{"formula": "nickel arsenide sulfide", "sg": "Pmn2_1, No. 31", "xc": "HSE03+SOC", "N(E) within ~0.2 eV of E_F [states/eV per atom]": 0.510}
{"formula": "Ni2TaAl3", "sg": "Cmmm, No. 65", "xc": "WC", "N(E) within ~0.2 eV of E_F [states/eV per atom]": 0.542}
{"formula": "vanadium trialuminide", "sg": "Pm-3m, No. 221", "case": "pressure: 12 GPa", "xc": "hybrid DFT (HSE06)", "N(E) within ~0.2 eV of E_F [states/eV per atom]": 0.412, "average v_F [10⁵ m/s]": 5.518}
{"formula": "Li8Al", "sg": "I4/mmm", "xc": "HSE03", "remark": "doubtful", "N(E) within ~0.2 eV of E_F [states/eV per atom]": 0.357}